Calculated properties

Compound & Space group & System & Method & Remark & Result \\
\hline
Zn2YBaGe2 & P6_3/mmc, No. 194 & Al replacing Zn (AlZn), site fraction 1/12 & DFT (r2SCAN) & - & substitution energy 0.06 eV \\
La6Ge3I5 & P-1, No. 2 & - & HISS & - & density of states within about 0.4 eV of the Fermi level 0.204 states/eV per atom \\
Ti2HfSiC4 (11-20) & P3m1, No. 156 & d_slab = 6.7 Å & DFT (r2SCAN) & - & ionization energy 4.05 eV \\
AlPd5Hf & P4/mmm, No. 123 & - & DFT (r2SCAN) & - & density of states within about 0.4 eV of the Fermi level 0.183 states/eV per atom \\
Mg2GeSi2O8 & C2/m, No. 12 & - & DFT-PBEsol & - & electron effective mass 0.42 electron masses \\
B5P2AsSb2 & R3m, No. 160 & Sn replacing Sb (SnSb) (site 2 of 2), site fraction 1/6 & B1WC & - & calculated gap between filled and empty levels 0.000 eV \\
Pb2SrCs2Se4 (100) & C2/m, No. 12 & d_slab = 8.3 Å & DFT-PBEsol & - & electron affinity 2.88 eV \\
ScI3 (scandium iodide) & R-3, No. 148 & 2D slab, 2-layer & HSE06+D3 & - & electron affinity 3.64 eV \\
Nb2C (diniobium carbide) & P-3m1, No. 164 & Bi replacing Nb (BiNb), site fraction 1/18 & MS-PBEl & doubtful: it includes the strain energy of another functional's geometry & substitution energy 3.98 eV \\
MgCeSn2 & I-42m & - & DFT-PBEsol & - & volume 25.3 Å³ per atom \\
Pd2Ru2SbAs & P-4m2, No. 115 & - & PET-OMAD-S (machine-learned potential) & - & shear modulus (Hill average) 56.77 GPa; Young's modulus (Hill average) 153.7 GPa; energy of mixing from RuPdSb and RuPdAs in the F-43m structure 6.200 meV/atom; Poisson's ratio (Hill average) 0.354; longitudinal speed of sound in a polycrystal 5.001 km/s; transverse speed of sound in a polycrystal 2.380 km/s \\
BaHgSe2 & Pmc21 & Cl substituting for Se (site 4 of 4), 1 in 16 & DFT (r2SCAN) & doubtful & net spin moment of the cell 0.333 μB; largest spin moment on one atom 0.052 μB \\
Ti3AuAl2 & P4/mmm & neutral H interstitial, 24-atom cell & DFT (r2SCAN) & - & largest shift of a host atom 0.134 Å \\
Ba2CuWO6 & I4/mmm & - & PBEsol+U & doubtful & largest spin moment on one atom 0.000 μB \\
In4CuIr & Fmmm, No. 69 & neutral missing In atom (VIn), 24-atom supercell, referenced to the pure elements & DFT (r2SCAN) & - & formation energy 0.75 eV \\
TiBi & P4/nmm & sheet, 3 layers & r²SCAN+D3(BJ) & - & mean distance to the nearest neighbour 2.894 Å; height between the outermost atoms 20.31 Å; mean spacing of the layers 7.859 Å \\
Ga3NP2 & R3, No. 146 & - & r²SCAN+D3(BJ)-ATM & - & calculated gap between filled and empty levels 0.000 eV \\
Cs2CoSiO4 & Cmc21 & V substituting for Si, 1 in 4 & MGGAC & - & net spin moment of the cell 11.01 μB; largest spin moment on one atom 2.670 μB \\
β-magnesium silicide & - & Pb replacing Mg (PbMg), site fraction 1/16 & hybrid DFT (HSE06) & doubtful: it includes the strain energy of another functional's geometry & substitution energy 1.60 eV \\
Hf2N (dihafnium nitride) & Pnnm, No. 58 & (010) surface, d_slab = 10.9 Å & hybrid DFT (HSE06) & doubtful: it includes the strain energy of another functional's geometry & surface energy 2.65 J/m² \\
Zr3C2S & P6_3/mmc, No. 194 & Si replacing C (SiC), site fraction 1/16 & DFT (LDA) & doubtful: it includes the strain energy of another functional's geometry & substitution energy 2.33 eV \\
Mg6Bi2N & Fm-3m & (111) surface, 15.6 Å film & hybrid DFT (HSE06) & - & density of states within about 0.2 eV of the Fermi level 0.173 states/eV per atom \\
GaZnAgS3 & P1, No. 1 & - & DFT (r2SCAN) & - & calculated band gap 1.25 eV \\
Ba2Au3Ge & Pmm2 & neutral Ge-on-Au antisite (next to 1 Au and 2 Ge), 24-atom cell & vdW-DF3-opt2 & - & density of states within about 0.4 eV of the Fermi level 0.529 states/eV per atom \\